Simulation summary

Calculations on the AsBaGaRh$_{2}$(100) surface (I4mm) (4.2 Å thin film) with r2SCAN yield a work function Φ of 4.44 eV. Calculations on the neutral iron self-interstitial (Fe$_\text{i}$) in CaFeP$_{2}$Ru (I$\bar{4}$m2) (25-atom simulation cell) with PBEsol yield an average DOS within approximately ±0.4 eV of the Fermi level of 0.480 states/eV per atom, a near-E$_{F}$ spin polarization of -8.85 %, a total spin magnetic moment of the cell of 1.137 μB and a largest single-site spin moment (m$_{max}$) of 0.816 μB.